Computed values

[DFT-HSE06] BaPdSi3 [I4mm, no. 107]: electronic DOS in a window of about ±0.4 eV centered on the Fermi energy = 0.285 states/eV per atom
[DFT-r2SCAN] CaIrPtSi2 [P4/nmm, no. 129], neutral silicon self-interstitial, 30-atom cell: electronic DOS in a window of about ±0.4 eV centered on the Fermi energy = 0.290 states/eV per atom
[HSEsol] YbPtBi [F-43m, no. 216], substitutional palladium impurity at the platinum site, 1 in 16: electronic DOS in a window of about ±0.4 eV centered on the Fermi energy = 1.197 states/eV per atom
[DFT-PBEsol] HfRhPtAl [I-4m2, no. 119], substitutional tantalum impurity at the hafnium site, 1 in 8: electronic DOS in a window of about ±0.4 eV centered on the Fermi energy = 0.441 states/eV per atom